crystal & symmetry & system & theory & result \\
\hline
Ga2Al8As5P5 & P-4m2 & Si on P's site & the study of a defect (r2SCAN, against HSE06's band edges) & E$_{f}$(defect) at E$_{F}$ = (E$_{V}$ + E$_{C}$)/2 for the most favorable chemical potentials 1.18 eV \\
trigonal Mg$_{3}$Be$_{4}$Te$_{7}$ & No. 156 & Li atom occupying a Be lattice site & the study of a defect (r2SCAN, against HSE06's band edges) & E$_{f}$(defect) at E$_{F}$ = (E$_{V}$ + E$_{C}$)/2 for the most favorable chemical potentials -1.65 eV \\
Sb4Se3S3 & P21/m & interstitial H & the study of a defect (r2SCAN+rVV10, against HSE06's band edges) & E$_{f}$(defect) at E$_{F}$ = (E$_{V}$ + E$_{C}$)/2 for the most favorable chemical potentials 0.79 eV \\
monoclinic Zn$_{3}$TeS$_{2}$ & No. 9 & H in an interstitial position & the study of a defect (r2SCAN, against HSE06's band edges) & E$_{f}$(defect) at E$_{F}$ = (E$_{V}$ + E$_{C}$)/2 for the most favorable chemical potentials 1.99 eV \\
monoclinic TlYTeSe & No. 11 & H in an interstitial position & the study of a defect (r2SCAN+rVV10, against HSE06's band edges) & E$_{f}$(defect) at E$_{F}$ = (E$_{V}$ + E$_{C}$)/2 for the most favorable chemical potentials 1.40 eV \\
AgHg2InTe4 & I-42m & interstitial H & the study of a defect (r2SCAN, against HSE06's band edges) & E$_{f}$(defect) at E$_{F}$ = (E$_{V}$ + E$_{C}$)/2 for the most favorable chemical potentials 1.23 eV \\
cubic BeAl$_{6}$As$_{4}$Se$_{4}$ & No. 216 & Be on the Al site & the study of a defect (r2SCAN+rVV10, against HSE06's band edges) & E$_{f}$(defect) at E$_{F}$ = (E$_{V}$ + E$_{C}$)/2 for the most favorable chemical potentials 0.59 eV \\
La4Er2O9 & C2/m & interstitial H & the study of a defect (r2SCAN, against HSE06's band edges) & E$_{f}$(defect) at E$_{F}$ = (E$_{V}$ + E$_{C}$)/2 for the most favorable chemical potentials 0.44 eV \\
Be3N2 & P63/mmc & Li on Be's site & the study of a defect (r2SCAN, against HSE06's band edges, with one trapped carrier's self-interaction removed) & E$_{f}$(defect) at E$_{F}$ = (E$_{V}$ + E$_{C}$)/2 for the most favorable chemical potentials 0.14 eV \\
triclinic LiZn$_{5}$BeAl$_{3}$As$_{2}$S$_{8}$ & No. 1 & P atom occupying a S lattice site & the study of a defect (r2SCAN, against HSE06's band edges) & E$_{f}$(defect) at E$_{F}$ = (E$_{V}$ + E$_{C}$)/2 for the most favorable chemical potentials 0.05 eV \\
monoclinic Ca$_{4}$CdO$_{5}$ & No. 12 & Na atom occupying a Ca lattice site & the study of a defect (r2SCAN, against HSE06's band edges) & E$_{f}$(defect) at E$_{F}$ = (E$_{V}$ + E$_{C}$)/2 for the most favorable chemical potentials -0.56 eV \\
wurtzite BeTe & No. 186 & Ag atom occupying a Be lattice site & the study of a defect (r2SCAN, against HSE06's band edges, with one trapped carrier's self-interaction removed) & E$_{f}$(defect) at E$_{F}$ = (E$_{V}$ + E$_{C}$)/2 for the most favorable chemical potentials -0.02 eV \\
rhombohedral SrLaAlGeO$_{6}$ & No. 146 & Au in an interstitial position & the study of a defect (r2SCAN, against HSE06's band edges) & E$_{f}$(defect) at E$_{F}$ = (E$_{V}$ + E$_{C}$)/2 for the most favorable chemical potentials 9.14 eV; gold interstitial defect formation energy relative to the pure element, with the Fermi level at midgap 9.14 eV \\
monoclinic CaSb$_{2}$O$_{4}$ & No. 12 & N atom occupying an O lattice site & the study of a defect (r2SCAN+rVV10, against HSE06's band edges, with one trapped carrier's self-interaction removed) & E$_{f}$(defect) at E$_{F}$ = (E$_{V}$ + E$_{C}$)/2 for the most favorable chemical potentials 2.20 eV \\
tetragonal Be$_{2}$SiC$_{2}$ & No. 137 & H in an interstitial position & the study of a defect (r2SCAN+rVV10, against HSE06's band edges) & E$_{f}$(defect) at E$_{F}$ = (E$_{V}$ + E$_{C}$)/2 for the most favorable chemical potentials 1.58 eV \\
orthorhombic LaScSeS$_{2}$ & No. 62 & P atom occupying a S lattice site & the study of a defect (r2SCAN, against HSE06's band edges) & E$_{f}$(defect) at E$_{F}$ = (E$_{V}$ + E$_{C}$)/2 for the most favorable chemical potentials 1.00 eV \\
calcium ferrite-type CaAl$_{2}$O$_{4}$ & - & Ag in an interstitial position & the study of a defect (r2SCAN, against HSE06's band edges) & E$_{f}$(defect) at E$_{F}$ = (E$_{V}$ + E$_{C}$)/2 for the most favorable chemical potentials 8.80 eV; silver interstitial defect formation energy relative to the pure element, with the Fermi level at midgap 8.80 eV \\
tetragonal Mg$_{4}$As$_{2}$Te & No. 119 & H in an interstitial position & the study of a defect (r2SCAN, against HSE06's band edges) & E$_{f}$(defect) at E$_{F}$ = (E$_{V}$ + E$_{C}$)/2 for the most favorable chemical potentials 1.40 eV \\
zircon-type ScVO$_{4}$ & No. 141 & Mg atom occupying a Sc lattice site & the study of a defect (r2SCAN, against HSE06's band edges) & E$_{f}$(defect) at E$_{F}$ = (E$_{V}$ + E$_{C}$)/2 for the most favorable chemical potentials 1.07 eV \\
orthorhombic Cu$_{2}$SiSeS$_{2}$ & No. 36 & H in an interstitial position & the study of a defect (r2SCAN, against HSE06's band edges) & E$_{f}$(defect) at E$_{F}$ = (E$_{V}$ + E$_{C}$)/2 for the most favorable chemical potentials 1.51 eV \\
wolframite-type MgWO$_{4}$ & No. 13 & H in an interstitial position & the study of a defect (r2SCAN, against HSE06's band edges, with one trapped carrier's self-interaction removed) & E$_{f}$(defect) at E$_{F}$ = (E$_{V}$ + E$_{C}$)/2 for the most favorable chemical potentials -0.17 eV \\
tetragonal LaVO$_{4}$ & No. 88 & H in an interstitial position & the study of a defect (r2SCAN, against HSE06's band edges) & E$_{f}$(defect) at E$_{F}$ = (E$_{V}$ + E$_{C}$)/2 for the most favorable chemical potentials 0.46 eV \\
Ag2HfS3 & P31m & Cl on S's site & the study of a defect (r2SCAN+rVV10, against HSE06's band edges) & E$_{f}$(defect) at E$_{F}$ = (E$_{V}$ + E$_{C}$)/2 for the most favorable chemical potentials 0.33 eV \\
monoclinic Ca$_{3}$PbS$_{4}$ & No. 12 & P atom occupying a S lattice site & the study of a defect (r2SCAN, against HSE06's band edges, with one trapped carrier's self-interaction removed) & E$_{f}$(defect) at E$_{F}$ = (E$_{V}$ + E$_{C}$)/2 for the most favorable chemical potentials 0.70 eV \\
orthorhombic LiGaZrSn$_{2}$Ta$_{2}$O$_{13}$ & No. 20 & H in an interstitial position & the study of a defect (r2SCAN, against HSE06's band edges) & E$_{f}$(defect) at E$_{F}$ = (E$_{V}$ + E$_{C}$)/2 for the most favorable chemical potentials -0.16 eV \\
tetragonal ordered Mg$_{0.75}$Zn$_{0.25}$O & No. 123 & Cr atom occupying a Mg lattice site & the study of a defect (r2SCAN, against HSE06's band edges) & E$_{f}$(defect) at E$_{F}$ = (E$_{V}$ + E$_{C}$)/2 for the most favorable chemical potentials -0.03 eV \\
Mg2Cd2TeSe3 & C2 & interstitial H & the study of a defect (r2SCAN+rVV10, against HSE06's band edges) & E$_{f}$(defect) at E$_{F}$ = (E$_{V}$ + E$_{C}$)/2 for the most favorable chemical potentials 1.70 eV \\
orthorhombic Ga$_{2}$BAs$_{3}$ & No. 36 & H in an interstitial position & the study of a defect (r2SCAN, against HSE06's band edges) & E$_{f}$(defect) at E$_{F}$ = (E$_{V}$ + E$_{C}$)/2 for the most favorable chemical potentials 1.69 eV \\
InGaO3 & Pnma & Sn on In's site & the study of a defect (r2SCAN, against HSE06's band edges) & E$_{f}$(defect) at E$_{F}$ = (E$_{V}$ + E$_{C}$)/2 for the most favorable chemical potentials -1.41 eV \\
rhombohedral Ge$_{6}$Si$_{65}$Sb$_{4}$ & No. 146 & P atom occupying a Si lattice site & the study of a defect (r2SCAN, against HSE06's band edges) & E$_{f}$(defect) at E$_{F}$ = (E$_{V}$ + E$_{C}$)/2 for the most favorable chemical potentials -0.55 eV \\
monoclinic RhSiSe & No. 14 & H in an interstitial position & the study of a defect (r2SCAN, against HSE06's band edges) & E$_{f}$(defect) at E$_{F}$ = (E$_{V}$ + E$_{C}$)/2 for the most favorable chemical potentials 1.44 eV \\
orthorhombic Ac$_{2}$MgGeO$_{6}$ & No. 36 & Ru in an interstitial position & the study of a defect (r2SCAN, against HSE06's band edges) & E$_{f}$(defect) at E$_{F}$ = (E$_{V}$ + E$_{C}$)/2 for the most favorable chemical potentials 3.13 eV; ruthenium interstitial defect formation energy relative to the pure element, with the Fermi level at midgap 3.13 eV \\